Simulation summary

aqueous [MoO2(C6H4O2)(OH)(H2O)]⁻ (octahedral, singlet, ligand bound by 2 phenolic O; ligand, in any protonation state: catecholate) was studied in B3LYP-D4/C-PCM with 12 explicit outer waters, where its mean bond length from Mo to the ligand's phenolic O equals 2.093 Å, its mean bond length from Mo to oxo equals 1.719 Å, its mean bond length from Mo to hydroxide equals 1.898 Å, its mean bond length from Mo to water equals 2.444 Å, its number of hydrogen bonds donated to the outer waters equals 3 and its number of hydrogen bonds accepted from the outer waters equals 6. Within ωB97M-V//ωB97X-D3(BJ), gaseous AlH2Br (name: bromodihydridoaluminium) is found to have a change in the cation's energy on relaxing from the neutral's geometry of -0.26 eV and a change in the anion's energy on relaxing from the neutral's geometry of -0.47 eV. the gas-phase dissociative electron attachment e⁻ + MoCp2(NH2) → MoCp(NH2)⁻ + Cp was studied in r2SCAN-D4//ωB97X-D3(BJ) (remark: not checked against measurements), where its thermochemical threshold energy at 0 K equals 3.01 eV. The band of the symmetric Si-H stretch of SiH2 bonded to I and O (one mode per cell) at the reacting site after the step O-H* + SiH2I2 → O-SiH2I* + HI on α-cristobalite SiO2(101) with 4.9 single silanols per nm² (1.6 nm² cell) was studied in DFT-PBEsol (remark: not checked against measurements; the product may have lower forms), where its infrared intensity (per cell, field normal to the surface) equals 4.7 km/mol. Within r2SCAN+rVV10//rev-vdW-DF2, the reaction MoCl5(g) + 5/3 NH3(g) → Mo(s) + 5/6 N2(g) + 5 HCl(g) (remark: this method missed its lab check, putting depositions too far uphill) is found to have an electronic reaction energy of 2.43 eV, a reaction free energy with each gas at 1 bar (200 °C) of 0.01 eV, a reaction free energy with each gas at 1 bar (300 °C) of -0.40 eV and a reaction free energy with each gas at 1 bar (400 °C) of -0.80 eV. Within DFT-r2SCAN, an O atom (bonded to 1 In, 1 Ga and 1 Zn; 3.20 Å from the defect) at an O vacancy (charge +2; the missing O was bonded to 1 In, 1 Ga and 1 Zn; nearest metals In at 2.5 Å, Zn at 2.7 Å, Ga at 2.8 Å, Zn at 3.0 Å and In at 3.1 Å) in InGaZnO4 (amorphous, low density, 5.24 g/cm³) (remark: such values missed their lab check; a learned potential made the glass) is found to have a quadrupole coupling C_Q of ¹⁷O of 5.37 MHz and a field-gradient asymmetry η of 0.26. Within harmonic transition-state theory on optB88-vdW//rev-vdW-DF2, SiBr2Cl_ads → SiBr2_ads + Cl_ads on silicon-terminated Mo5Si3(110) (remark: the same calculation in rev-vdW-DF2 missed its lab check on barriers; further bonds break past the saddle) is found to have a log10 of the forward rate constant in s⁻¹ (200 °C) of 10.1, a log10 of the forward rate constant in s⁻¹ (300 °C) of 10.6, a log10 of the forward rate constant in s⁻¹ (400 °C) of 10.9 and a log10 of the backward rate constant in s⁻¹ (300 °C, per site at unit coverages) of 2.7. Within r2SCAN+rVV10, the reaction [C2H3O2]* + HfCp(NMe2)3 → NMe2* + [C2H3O2]Hf(C5H5)(NMe2)2 (HfCp(NMe2)3 = (cyclopentadienyl)tris(dimethylamido)hafnium) at a full inhibitor layer of acetic acid (bound by AcOH + NH2* → C2H3O2* + NH3; 4.3 per nm²) on amorphous Si3N4 surface with 4.3 NH2 nm⁻² and 4.3 NH nm⁻² (1.16 nm² supercell) (remark: one patch of a glass that a learned potential made; the slab has a lower form) is found to have a reacting Hf-O distance at the transition state of 2.39 Å, a reacting N-Si distance at the transition state of 1.98 Å, a reacting Hf-N distance at the transition state of 2.39 Å and a reacting O-Si distance at the transition state of 2.40 Å. MoCl5 adsorbed on a full inhibitor layer of butyl(dimethylamino)dimethylsilane (bound by SiMe2(nBu)(NMe2) → SiC8H20N* + ½ H2; 2.0 per nm²), less one molecule per cell, on bare W(110) surface (A = 1.48 nm², P = 10 Pa) was studied in transition-state theory on r2SCAN+rVV10 (remark: not checked against measurements; with estimated vibrations), where its log10 of the equilibrium fractional coverage by the intact molecule, ignoring reactions (400 °C) equals 0.0. Within rev-vdW-DF2, Rh(111) with adsorbed RhCl2 is found to have a net Bader charge on the adsorbate of -0.49 e, a work function change on adsorption (one adsorbate per 1.01 nm²) of -0.18 eV and a highest harmonic wavenumber of the adsorbate of 279 cm-1. Within r2SCAN+rVV10, 4H-SiC(0001), with one H on each top Si atom, after adsorbing 12.2 H per nm² (0.98 nm² surface cell) (remark: a rebuilt layer, which a real surface needn't reach; from a provisional projection; on the hexagonally stacked one of this polytype's two terraces) is found to have a mean ICOHP of the intact back bonds to Si before the modification (surface C bonded to 1 H of the added atoms) of -7.08 eV and a mean ICOHP of the intact back bonds to Si after the modification (surface C bonded to 1 H of the added atoms) of -7.23 eV. O substituting for Ti in an off-center position in TiSi2 in Cmcm was studied in PBEsol + defect scattering theory (remark: not checked against measurements), where its residual resistivity in the dilute limit (averaged over directions) equals 114 μΩ cm per at.%. the gas-phase reaction Si(CH3)3(N(CH3)2) + SiH3OH → Si(CH3)3(OSiH3) + HN(CH3)2 (second reactant: a molecular model of a lone silanol, in its smallest model; surface modeled: silica) was studied in ωB97M-V//ωB97X-D3(BJ), where its Eckart tunneling factor at the highest transition state (100 °C) equals 1, its Eckart tunneling factor at the highest transition state (200 °C) equals 1, its Eckart tunneling factor at the highest transition state (300 °C) equals 1 and its Eckart tunneling factor at the highest transition state (400 °C) equals 1. Within r2SCAN+rVV10, bromine atom replacing sulfur in a free-standing 2H-MoS2 monolayer (remark: a lower bound, as the guest's own compounds aren't counted; not checked against measurements) is found to have a formation energy when neutral (Mo-rich, with Br from solid Br) of 0.33 eV and a formation energy when neutral (S-rich, with Br from solid Br) of 1.72 eV. Within r2SCAN-D4//ωB97X-D3(BJ), gaseous SnH2Me2 (name: dihydridodimethyltin) (remark: not checked against measurements) is found to have a vertical ionization energy of 9.85 eV and an adiabatic ionization energy of 8.96 eV. the gas-phase abstraction Si(CH3)3(N(CH3)2) + CH3 → Si(CH2)(CH3)2(N(CH3)2) + CH4 was studied in PBE0-D3(BJ)//ωB97X-D3(BJ), where its reaction enthalpy at 298 K equals -16.3 kJ/mol.